Simulation summary

Within r²SCAN+rVV10, a surface Ti atom (bonded to 5 N, and to Cl of the adsorbate; 0.1 Å below the adsorbate-free surface's top heavy atom; one of 2 alike) beside intact adsorbed SiH2Cl2 on clean TiN(100) (coverage 0.86 per nm²) (remark: at best metastable, as a reacted form is lower) is found to have a length of the shortest titanium–nitrogen bond of 2.01 angstrom, a largest bonded Ti–N distance of 2.25 angstrom and a Ti–Cl(ads) bond length of 2.64 angstrom.